| Crystal | Case | Method | Remark | Result |
|---|---|---|---|---|
| α-cristobalite SiO$_{2}$(101) with single silanols (one OH per surface Si) at 4.9 per nm² | reaction O-Hf(NEt2)3* + NH3 → O-Hf(NH2)(NEt2)2* + HNEt2 (co-reactant's ligand exchange; following O-H* + Hf(NEt2)4 → O-Hf(NEt2)3* + HNEt2; the grafted Hf is bonded to one O and one OH of the surface), 1.63 nm² surface cell | RPBE//r2SCAN+rVV10 | not checked against measurements | adsorption energy of the reactant before it reacts (negative values mean binding) -0.11 eV; E$_{rxn}$ (separated products vs. separated reactants) -0.54 eV; energy of reaction from isolated reactants to isolated products, at the best site identified -0.91 eV; reaction energy from separated reactants to adsorbed products, before desorption 0.56 eV; energy cost of desorbing the gaseous product from the surface -1.10 eV |
| Si(100)-(2×1), with one OH and one H on each dimer, and every OH on the same side of the row | etch step (*Si)2(*SiH)Si(OH) + HCl(g) → (*Si)2SiCl(OH) + *SiH2 (HCl breaking the Si-Si dimer bond), 1.18 nm² cell | RPBE//r2SCAN+rVV10 | not checked against measurements | ΔE$_{ads}$ before reaction (negative if bound) -0.15 eV; reaction energy relative to the separated reactants -0.21 eV; reaction energy from the separated reactants to the product, at the best site found -0.28 eV |